DFT results

Within DD-r2SCAN, the Sc_{Hf}-Va_{O} associate in monoclinic hafnium oxide (3-fold Hf-coordinated O site, mean distance 2.08 Å, total magnetic moment 0 μB for q = +1 and 1 μB for q = 0, metastable configuration for q = 0) (remark: such values missed their lab check) is found to have a FWHM at 0 K of the luminescence from electron capture by a centre of charge +1 of 0.52 eV.
The C_{Si}-Mg_{Si} associate in 4H-silicon carbide [P63mc] (hk configuration on the Si sublattice, M = 2 μB (q = 0) and 1 μB (q = -1), metastable geometry in the -1 charge state) was studied in DD-r2SCAN (remark: the spin is unsure; such values missed their lab check), where its FWHM at 0 K of the luminescence from electron capture by a centre of charge 0 equals 0.44 eV.
Within DD-r2SCAN, the Zn_{Al}-H_{i} associate in aluminum nitride (spin-polarized, total moment 1 μB at charge state -1 and 0 μB at charge state -2) (remark: one charge is never the lowest (negative U); the pair isn't bound at some charges; such values missed their lab check) is found to have a FWHM at 0 K of the luminescence from electron capture by a centre of charge -1 of 0.84 eV and an emission bandwidth at 0 K for hole capture by a center of charge -2 of 0.66 eV.
Within HSE06, the Al_{Si}-In_{Si} associate in silicon (spin-polarized, total moment 0 μB at charge state 0 and 1 μB at charge state -1) (remark: such values missed their lab check) is found to have a FWHM at 0 K of the luminescence from electron capture by a centre of charge 0 of 0.18 eV and an emission bandwidth at 0 K for hole capture by a center of charge -1 of 0.14 eV.
Co on Al's site in α-Al2O3 [R-3c] (net spin 3 μB at charge -1 and 2 μB at charge -2) was studied in r2SCAN (remark: such values missed their lab check), where its emission bandwidth at 0 K for hole capture by a center of charge -2 equals 0.72 eV.
The C_{Si}-Hf_{Si} associate in beta-silicon nitride [P63/m] (μ_tot(q = +1) = 1 μB, μ_tot(q = 0) = 0 μB, q = 0 in a metastable atomic configuration) was studied in HSE06 (remark: such values missed their lab check), where its FWHM at 0 K of the luminescence from electron capture by a centre of charge +1 equals 0.57 eV.
La on Zr's site next to a vacancy of O in HfZrO4 [Pc] (on the O site with 1 Hf + 2 Zr neighbours at a mean 2.11 Å, net spin 1 μB at charge -2 and 0 μB at charge -3) was studied in HSE06 (remark: one charge is never the lowest (negative U); the host also self-traps holes; such values missed their lab check), where its emission bandwidth at 0 K for hole capture by a center of charge -3 equals 0.45 eV.
Within HISS, the F_{N}-Mn_{Ga} associate in gallium nitride (spin-polarized, total moment 4 μB at charge state +2 and 5 μB at charge state +1) (remark: such values missed their lab check) is found to have a FWHM at 0 K of the luminescence from electron capture by a centre of charge +2 of 0.53 eV.